DFT results

crystal & space group & functional & result \\
\hline
Ti5Ga3O & P63/mcm & r2SCAN & PDOS(EF) of titanium 3d orbitals per eV per atom of Ti 0.80; PDOS(EF) of gallium 4s orbitals per eV per atom of Ga 0.004; PDOS(EF) of gallium 4p orbitals per eV per atom of Ga 0.14; PDOS(EF) of oxygen 2p orbitals per eV per atom of O 0.089 \\
Hf6IrSb2 & P-62m & r2SCAN & EFG Vzz (Sb) -1.69 ×10²¹ V/m²; EFG asymmetry parameter η at the Sb site 0.00; Sb NQCC (absolute value) 22.2 MHz; highest pure quadrupole resonance frequency of antimony 6.65 MHz \\
MgNi4Zn & F-43m & r2SCAN & EFG Vzz (Mg) 0.00 ×10²¹ V/m²; EFG Vzz (Ni) -2.27 ×10²¹ V/m²; EFG asymmetry parameter η at the Ni site 0.00; Ni NQCC (absolute value) 8.88 MHz; highest pure quadrupole resonance frequency of nickel 4.44 MHz; EFG Vzz (Zn) 0.00 ×10²¹ V/m² \\
CsYGeSe3 & P21/m & r2SCAN+rVV10 & EFG Vzz (Ge) -8.50 ×10²¹ V/m²; EFG asymmetry parameter η at the Ge site 0.30; Ge NQCC (absolute value) 40.3 MHz; highest pure quadrupole resonance frequency of germanium 6.67 MHz \\
SrAl4O7 & Pmn21 & r2SCAN & elastic tensor component C11 115 GPa; elastic tensor component C12 19.2 GPa; elastic tensor component C13 11.6 GPa; elastic tensor component C22 96.7 GPa; elastic tensor component C23 8.2 GPa; elastic tensor component C33 104 GPa \\
Pt2AuIn & Pmmm & r2SCAN & Pt 5d orbital occupancy per atom 9.1; Pt 5d-band center vs. EF (occupied states) -3.06 eV; Au 5d orbital occupancy per atom 9.7; Au 5d-band center vs. EF (occupied states) -4.40 eV; In 5s orbital occupancy per atom 1.0; In 5s-band center vs. EF (occupied states) -7.13 eV \\
NiIrO4 & Cmmm & r2SCAN+U & density of states at the Fermi level 0.25 per eV per atom \\
CdScIO6 & P-31c & r2SCAN shifted to the HSE06 gap & ordinary index no at 589 nm (E ⊥ c) 2.00; RI at 589 nm (along c) 1.91 \\